Simulation summary

With DFT (r2SCAN), we obtain for HfTiNb2N4 (P2/m) a formation energy from the elements of -1.59 eV/atom.